First-principles data

[rev-vdW-DF2] RuF4* on RuAl(100) (Al-terminated) with 4.7 I per nm² pre-adsorbed, lateral cell area: 1.07 nm²: net atoms-in-molecules (AIM) charge of the adsorbate = -2.74 e, Δφ on adsorption = 0.37 eV, maximum harmonic vibrational wavenumber of the adsorbate = 467 cm-1
[r2SCAN+rVV10] monoclinic (P21/c) ZrO2 with Ce on 12.5% of the cation sites, stress-free, one quasi-random Zr28Ce4O64 cell (remark: not checked against measurements): energy relative to the polar orthorhombic Pca2_1 phase = -7.3 meV per formula unit
[a collision-limit estimate on PBE0-D3(BJ)] gas-phase reaction Mo(CO)5 → Mo(CO)4 + CO (remark: not checked against measurements): upper limit of log10 k∞ (k∞ in s⁻¹) at 200 °C = 0.0, upper limit of log10 k∞ (k∞ in s⁻¹) at 300 °C = 3.2, upper limit of log10 k∞ (k∞ in s⁻¹) at 400 °C = 5.4
[scalar-relativistic Hartree-Fock] an isolated pair of neutral F and W atoms, lowest electronic state found, relative to the separate atoms (remark: not checked against measurements): E_int at R = 0.5 Å = 970.4 eV, E_int at R = 0.6 Å = 527.4 eV, E_int at R = 0.7 Å = 292.8 eV
[LAK on r2SCAN geometries] amorphous oxide with a metal composition of In:Ga:Zn = 4:1:1, O atom (bonded to 2 In and 1 Ga; 3.44 Å from the defect) at an O vacancy holding one H (charge -1; as H on metal; the missing O was bonded to 1 In and 2 Ga; nearest metals Zn at 1.7 Å, In at 1.8 Å, In at 2.3 Å, In at 2.4 Å and Ga at 3.5 Å) (remark: such values missed their lab check; a learned potential made the glass; metals trap two of the electrons, and in HSE06 such forms are almost never as stable as charge +1): ¹⁷O NMR quadrupolar coupling parameter C_Q = 5.06 MHz
[ωB97X-D3(BJ)] gas-phase reaction Hf(CH3)2Cp2 + Si(OH)(OSiH3)3 → Hf(OSi(OSiH3)3)(CH3)2Cp + CpH, second reactant: a molecular model of a lone silanol; surface modeled: silica: d(Hf–O) of the new bond in the first product = 1.96 Å, MBO of the newly formed Hf–O bond in product 1 = 0.89, partial atomic charge (Hirshfeld) on Hf in product 1 = 0.69 e, d(H–C) of the new bond in the second product = 1.11 Å, MBO(H–C) for the new bond in the second product = 0.92
[r2SCAN] amorphous InGaZnO4 of low density (5.53 g/cm³), In atom (neighbours O at 2.05, 2.15, 2.17 and 2.21 Å; H at 1.81 Å; nearest metal Zn at 3.20 Å; 1.81 Å from the defect) at an O vacancy holding one H (charge +1; as H on metal; the missing O was bonded to 2 In and 1 Zn; nearest metals In at 1.9 Å, In at 2.0 Å, In at 3.2 Å, Zn at 3.4 Å and In at 3.4 Å) (remark: such values missed their lab check, which had only other elements; a learned potential made the glass; includes a lasting rearrangement of the glass): ¹¹⁵In quadrupolar coupling constant C_Q = -181 MHz, ηQ = 0.36
[r2SCAN-D4//ωB97X-D3(BJ)] gas-phase dissociation SiMe2(nBu) → SiMe2 + nBu (remark: not checked against measurements): bond dissociation energy (BDE) at 0 K = 2.63 eV
[r2SCAN on r2SCAN+rVV10 geometries] fluorinated (-111) face of monoclinic-phase HfO2 carrying 18.3 fluorine atoms per square nanometer, surface Hf atom (bonded to 3 O and 4 F, and to Cl of the adsorbate; 1.8 Å below the adsorbate-free surface's top heavy atom) beside intact adsorbed HfCl4, 0.76 nm⁻² coverage (remark: the surface is metastable, as it has a lower form; partly dissociated, with a bond stretched by over 18%; a bond of the surface opens; less sure, as electrons probably drifted into a level that the hole pulls down): final-state partial charge on Hf from Bader analysis, including the charge of the core hole = 2.83 e
[ωB97M-V//ωB97X-D3(BJ)] gaseous Te(NCO)2, name: bis(isocyanato)tellurium: change in cation energy upon geometry optimization from the neutral structure = -0.32 eV, energy change of the anion on relaxation from the neutral geometry = -1.73 eV
[r2SCAN + T-matrix] diamond-cubic Ge (Fd-3m), Hf on Ge's site, neutral, Hf relaxed off the site, like an interstitial beside a vacancy (remark: not checked against measurements; rough, as its electronic state depends on the k-points): ν_res for phonon scattering = 1.2 THz
[RPBE on rescaled r2SCAN geometries] nickel disilicide (Fm-3m, No. 225), substrate-free layer, 1.24 nm thick, parallel to the (111) plane, 12 atomic planes, both sides ending in Si 0.78 Å above the adjacent Ni plane as cut, ordered H overlayer adsorbed on the upper side at 8 atoms nm⁻², current in the [10-1] direction at 300 K (remark: not checked against measurements): ballistic conductance per unit width at E − EF = -0.2 eV = 7.93 G₀/nm, ballistic conductance per unit width at E − EF = -0.1 eV = 7.53 G₀/nm, ballistic conductance per unit width at E − EF = +0.1 eV = 8.58 G₀/nm, ballistic conductance per unit width at E − EF = +0.2 eV = 8.94 G₀/nm
[r2SCAN+rVV10] initially bare anatase TiO2(101) surface at an adsorbed HCl coverage of 7.8 nm⁻², removal of one surface atom as H2O(g), A = 1.16 nm² per surface cell (remark: not checked against measurements; an upper bound): lowest-energy removal cost among the sites examined, any ligands taken off the surface = 0.65 eV
[ωB97X-D3(BJ)] gaseous TaF5(OH2)⁺, doublet, rearranged, cation of: aquapentafluorotantalum: Hirshfeld partial charge on tantalum = 1.16 e, minimum Hirshfeld charge on a single F atom = -0.15 e, most positive Hirshfeld charge on a single F atom = -0.12 e, Hirshfeld spin density on Ta = 0.00, Hirshfeld atomic spin population of each F = 0.00
[PBE0-D3(BJ)//ωB97X-D3(BJ)] formation of the Sn(GeH3)Cl2⁺/Cl⁻ ion pair in electron collisions with free Sn(GeH3)Cl3 molecules (remark: not checked against measurements): Eth (thermochemical, 0 K) = 7.64 eV
[r2SCAN+rVV10] perovskite SrTiO3 with 1 In for Ti and 1 interstitial H in 4 formula units, lowest arrangement found, stress-free, space group P1, pseudocubic axes a ≤ b ≤ c (remark: this method missed its lab check; the cell is polar, so this may be a frozen ferroelectric's response; omits the quantum motion that keeps real SrTiO3 non-polar): soft-mode frequency along the a axis = 168 cm-1, wavenumber of the soft transverse optical phonon polarised along b = 62 cm-1, wavenumber of the soft transverse optical phonon polarised along c = 192 cm-1, relative weight of the soft mode in the phonon part of the permittivity (E ∥ a) = 0.12, soft-mode fraction of the ionic dielectric tensor component ε_ion,bb = 0.75, soft-mode share of the c-axis lattice permittivity = 0.13
[HSE06 on r2SCAN geometries] a-Ga-Zn-O (cation ratio Ga:Zn = 2:1), O atom (bonded to 2 Ga and 1 Zn; 3.73 Å from the defect) at interstitial H (charge -1; as a hydroxyl; nearest metals Ga at 2.5 Å, Ga at 2.5 Å, Zn at 2.6 Å, Zn at 2.7 Å and Ga at 3.1 Å) (remark: such values missed their lab check; a learned potential made the glass; metals trap two of the electrons, and in HSE06 such forms are almost never as stable as charge +1; includes a lasting rearrangement of the glass): ¹⁷O NMR quadrupolar coupling parameter C_Q = 4.55 MHz
[PBEsol on HSE06 geometries] Si2N2O (Cmc21), Al on Si's site next to a vacancy of N, charge -1, spin 1/2, about C1 symmetry: total aluminum spin population = 0.10 electrons, total nitrogen spin population = 0.19 electrons, total oxygen spin population = 0.08 electrons, total silicon spin population = 0.63 electrons
[r2SCAN] interstitially dissolved B at the (101)[010] symmetric tilt boundary in θ-CuAl2, lowest-energy site, one solute atom per 0.92 nm² (remark: a lower structure of the clean boundary exists): r_min(B–Al) measured from the solute = 2.14 Å, r_min(B–Cu) measured from the solute = 2.22 Å, Bader charge of the B solute = -2.59 e, atomic volume of the B solute (Voronoi) = 10.6 Å³
[r2SCAN+rVV10] Ca-Si co-doped wurtzite AlN with 4.17% Ca and 4.17% Si on the cation sites, fully relaxed, one Al44Ca2Si2N48 SQS, uniform switching through the layered hexagonal (P6_3/mmc) structure: V‡ per cation site = 19.93 Å³, c/a at the transition state = 1.293, computed energy band gap (at the transition state) = 3.6 eV
[DD-r2SCAN] zinc oxide, Sn-for-Zn substitution (Sn_Zn), lowest-energy configuration for each charge state (remark: not checked against measurements): relaxation volume in charge state +1 with the Fermi level at the valence band maximum = 12.4 Å³, charge-state +1 relaxation volume, Fermi level pinned to the conduction band edge = 14.9 Å³
[HSE06] alpha-quartz SiO2 (P3221), B on Si's site next to Mg on Si's site, charge -2, spin 1/2, about C1 symmetry, nucleus: Si with 4 O at 1.59 to 1.64 Å, 3.73 Å from the atom with the most spin: N↑ − N↓ in the atom's Voronoi cell = 0.000 electrons
[r2SCAN] iridium interstitial in amorphous ZrB2, optimized from starting points in the largest free-volume pockets, avg. over sites (remark: a learned potential made the glass): Bader effective charge of Ir at the easiest hop's saddle, positive for electron loss = -1.05 e, Bader volume of Ir at the transition state of the easiest hop = 20.1 Å³, m_Ir at the transition state (TS) of the lowest-barrier hop = 0.0 μB, minimum Ir–neighbour separation at the saddle point of the most facile hop = 2.05 Å
[HSE06] Co_N defect in a freestanding h-BN monolayer (remark: such sites, shapes and spins missed their lab check): total spin magnetization for charge state -1 = 1 μB, separation between the Co atom and its closest neighbour, B, for q = -1 = 1.84 Å, Bader (QTAIM) charge of the Co atom, q = -1 = -0.70 e
[r2SCAN+rVV10] Ru(0001) with 1 ML of H in fcc sites, C atom (in C4H9O; bonded to 3 H and C) of reacted butanal (turned into C4H9O (with H from the slab, on Ru)), 0.99 nm⁻² coverage (remark: other products may be lower): d(C–H) = 1.09 Å, internuclear distance of the carbon-carbon bond = 1.52 Å, height z (z = 0 at the top heavy atom of the adsorbate-free surface) = 4.2 Å
[r2SCAN+rVV10] one Xe atom on free-standing monolayer h-BN with a four-atom hole (one N and its three neighbours) whose 6 rim atoms are replaced by O, physisorbed configuration: guest–midplane distance = 2.72 Å, distance to the centre of the defect measured parallel to the sheet = 0.01 Å, net atomic charge of Xe from Bader analysis = 0.01 e, nearest-neighbor distance from guest Xe to sheet O = 3.74 Å, displacement of the most displaced sheet atom = 0.05 Å, magnetic moment from the integrated net spin density = 0.00 μB
[HSE06] a-In-Zn-O (cation ratio In:Zn = 1:1), O vacancy (charge +1; the missing O was bonded to 1 In and 2 Zn; nearest metals Zn at 1.7 Å, Zn at 1.9 Å, In at 2.1 Å, Zn at 3.4 Å and Zn at 3.5 Å) (remark: not checked against measurements; a learned potential made the glass): energy relative to the average of the two neighboring charge states (positive if this form is never stable) = 0.52 eV
[PBE0-D3(BJ)//ωB97X-D3(BJ)] dissociative electron attachment to gas-phase MnBr yielding Br⁻ and Mn (remark: not checked against measurements): Eth (thermochemical, 0 K) = -0.07 eV
[r2SCAN] B-Ta2O5 (C2/c), Gd on Ta's site: Q_Bader(Gd), q = 0 = 2.24 e, Q_Bader(Gd), q = -2 = 2.24 e
[r2SCAN-D4//ωB97X-D3(BJ)] gas-phase electron-impact dissociative ionization MnI(CO) + e⁻ → CO⁺ + MnI + 2e⁻ (remark: not checked against measurements): Eth (thermochemical, 0 K) = 14.81 eV
[harmonic transition-state theory on RPBE//rev-vdW-DF2] the reaction Al(CH3)F2* → AlF2* + CH3* on Mo(111): log10 k_fwd (s⁻¹) at 200 °C = 5.6, log10 k_fwd (s⁻¹) at 300 °C = 6.9, log10 k_fwd (s⁻¹) at 400 °C = 7.8, common logarithm of the rate constant of the back reaction in s⁻¹ per site, at 300 °C and unit coverages = 8.9, reactive sticking coefficient at 300 °C (log10) = 0.0
[HSE06 on r2SCAN+rVV10 geometries] zinc blende Ga0.75Sc0.25N with Gd on 2.08% of the cation sites, stress-free, one quasi-random Ga35Sc12GdN48 cell (remark: this method missed its lab check; 4f levels left out): computed energy band gap (counting any defect levels) = 3.5 eV